Task: estimate the GGA-PBEsol result for Hf2Ti2In2AlGa [Pmm2] (2 + 2 superlattice).
Answer: mean atomic volume 18 A^3/atom

Q: What does HISS give for In2S [R-3m]?
A: The mean atomic volume is 25 A^3/atom.

Q: What does MACE-MPA-0 (machine-learned potential) give for NpAl2 [P6/mmm]?
A: The elastic constant C44 is 68.30 GPa, the highest zone-center phonon frequency of the computed cell is 261.5 cm^-1, the VRH Poisson's ratio is 0.171, the polycrystalline longitudinal sound velocity is 3.597 km/s, the isotropic aggregate VS is 2.266 km/s and the Debye characteristic temperature from elastic data is 280.2 K.

Q: What does r2SCAN+SOC give for Ga3AsSb2 [F222] (remark: doubtful: it includes the strain energy of another functional's geometry)?
A: The ΔEf is 0.1 eV per atom.

Q: What does LDA give for CaPbTl2Se2Br2 [R3m] (2 + 2 superlattice) (remark: doubtful: it includes the strain energy of another functional's geometry)?
A: The ΔEf is -1.2 eV per atom.

Task: estimate the GGA-PBEsol result for PbSeS [P4/nbm] (2 + 2 superlattice).
Answer: density of states N(E) averaged over approximately EF ± 0.4 eV 0.083 states/eV per atom

Q: What does r²SCAN give for Rh2Cu3Ni3 [Pmmm] (1 + 1 superlattice) (remark: doubtful: it includes the strain energy of another functional's geometry)?
A: The ΔEf is 0.1 eV per atom.

Task: estimate the HSE result for Ag2ScInS4 [I-4] (1 + 1 superlattice).
Answer: calculated band gap 2.7 eV

Q: What does HSE give for ordered ZnSe0.5S0.5 [P-4m2] (4 + 4 superlattice)?
A: The mean atomic volume is 22 A^3/atom.

Task: estimate the r²SCAN result for Ta4Mn3Fe [Pmmm].
Answer: magnetization M 0.1 μB/atom

Q: What does GGA-PBEsol give for Zr2Ti2Mn3Rh [P4mm] (2 + 2 superlattice)?
A: The density of states N(E) averaged over approximately EF ± 0.4 eV is 0.869 states/eV per atom, the spin polarisation near the Fermi level is -29.86 % and the largest on-site spin moment is 0.953 Bohr magnetons.

Q: What does LDA give for LaYC4 [P4/mmm] (1 + 1 superlattice)?
A: The density of states N(E) averaged over approximately EF ± 0.4 eV is 0.300 states/eV per atom.